DFT results

When Sn2Pd2Ce (space group No. 11) is calculated with DFT-r2SCAN, the volume is 22.5 Å³ per atom.

When Zn2Cu (space group No. 63) is calculated with DFT-r2SCAN, the volume is 13.0 Å³ per atom.

When RbFrTe5 (space group No. 8) is calculated with r2SCAN+rVV10, the volume is 41.0 Å³ per atom.

When NiLa2 (space group No. 189) is calculated with DFT-r2SCAN, the volume is 27.0 Å³ per atom.